Simulation summary

Compound & Case & Theory & Remark & NQCC C_Q for Ga-71 [MHz] & Asymmetry η$_{Q}$ of the quadrupole coupling tensor \\
\hline
glassy InGaZnO$_{4}$ & Ga atom (bonded to 4 O; 2.55 Å from the defect) at an O vacancy holding two H (charge 0; as one H on metal and a hydroxyl; the missing O was bonded to 3 In; nearest metals In at 2.0 Å, In at 2.1 Å, In at 2.3 Å, Zn at 3.0 Å and Zn at 3.2 Å) & DFT-r2SCAN & such values missed their lab check; a learned potential made the glass; it may ionize in a larger cell; includes a lasting rearrangement of the glass & 21.3 & 0.38 \\